Calculated properties

Formula, Symmetry, Functional, Electron effective mass [mₑ]
monoclinic Mo2ZrO8, C2/c, DFT-PBE, 1.65